Computed values

TiCoAl(001) surface [Cmcm, #63], 8.0 Å thin film / SevenNet-0 (machine-learned potential) / specific surface energy: 1.8 J/m^2
Cu3In(100) surface [I4/mmm, #139], 5.7 Å thin film / PBEsol / specific surface energy: 1.4 J/m^2
AgHS(110) surface [Ama2, #40], 4.3 Å thin film / r2SCAN / specific surface energy: 0.1 J/m^2
Mg2CdZnSe4(010) surface [Cm, #8], 8.3 Å thin film / HISS (remark: doubtful: it includes the strain energy of another functional's geometry) / specific surface energy: 0.4 J/m^2
Zr4Al(001) surface [I4/m, #87], 8.5 Å thin film / PBEsol / specific surface energy: 1.7 J/m^2
Ti5Mn4Co(110) surface [P4/mmm, #123], 6.2 Å thin film / r2SCAN (remark: doubtful) / specific surface energy: 2.1 J/m^2
ThFe2Si2(100) surface [I4/mmm, #139], 6.0 Å thin film / PBEsol / specific surface energy: 2.5 J/m^2
CaIrGa4(001) surface [Pmma, #51], 13.8 Å thin film / r2SCAN / specific surface energy: 1.1 J/m^2
HfN [P63/mmc], (11-20) surface, 4.7 Å film / PBEsol / specific surface energy: 2.8 J/m^2
Ta2NbP(010) surface [Cmcm, #63], 14.4 Å thin film / r²SCAN+SOC (remark: doubtful: it includes the strain energy of another functional's geometry) / specific surface energy: 2.7 J/m^2
Sc3Rh [Pnma], (110) surface, 7.8 Å film / r2SCAN / specific surface energy: 1.4 J/m^2
CuAuSn(100) surface [I4/mmm, #139], 8.2 Å thin film / HSE03 (remark: doubtful: it includes the strain energy of another functional's geometry) / specific surface energy: 0.8 J/m^2